Simulation summary

a-SiO2 (4.1 OH/nm²), H2 adsorbed on a full inhibitor layer of trimethoxy(phenyl)silane (bound by SiPh(OMe)3 + H* → SiC8H11O2* + CH4O; 2.1 per nm²), 1.45 nm² surface unit cell
functional: optB88-vdW//r2SCAN+rVV10
remark: r2SCAN+rVV10 missed its lab check on layers' densities and losses; one patch of a glass that a learned potential made; the slab has a lower form
molecular adsorption energy (negative if bound): -0.06 eV

NH2/NH-terminated amorphous Si3N4 (4.3 NH2/nm², 4.3 NH/nm²), H2 adsorbed on a full inhibitor layer of trichloro(propyl)silane (bound by Si(nPr)Cl3 + H* → SiC3H7Cl2* + HCl; 2.6 per nm²), 1.16 nm² surface unit cell
functional: optB88-vdW//r2SCAN+rVV10
remark: r2SCAN+rVV10 missed its lab check on layers' densities and losses; one patch of a glass that a learned potential made; the slab has a lower form
molecular adsorption energy (negative if bound): -0.08 eV

TiN(100) (clean surface), WCl5 adsorbed on a full inhibitor layer of acetylacetone (enol) (bound by Hacac → C5H7O2* + ½ H2; 3.4 per nm²), 1.78 nm² surface unit cell
functional: r2SCAN+rVV10
remark: not checked against measurements; the adsorbed precursor is ionized, so this holds only at about one per cell
molecular adsorption energy (negative if bound): -1.79 eV

bare Ru(0001), (1,3-cyclohexadiene)(p-cymene)ruthenium adsorbed on a full inhibitor layer of (dimethylamino)trimethylsilane (bound by SiMe3(NMe2) → SiC5H14N* + ½ H2; 1.9 per nm²), 1.57 nm² cell
functional: optB88-vdW//r2SCAN+rVV10
remark: not checked against measurements
molecular adsorption energy (negative if bound): -0.76 eV

W(110) (clean surface), HfCl4 adsorbed on a full inhibitor layer of dichlorodimethylsilane (bound by SiMe2Cl2 → SiC2H6* + 2 Cl*; 2.0 per nm²), 1.48 nm² surface unit cell
functional: rev-vdW-DF2//r2SCAN+rVV10
remark: not checked against measurements; the inhibitors move aside, over an unknown barrier
molecular adsorption energy (negative if bound): -0.94 eV

bare Mo(110), MoCl5 adsorbed on a full inhibitor layer of acetic acid (bound by AcOH → C2H3O* + O* + ½ H2; 3.9 per nm²), less one molecule per cell,, 1.54 nm² cell
functional: optB88-vdW//r2SCAN+rVV10
remark: not checked against measurements
molecular adsorption energy (negative if bound): -3.27 eV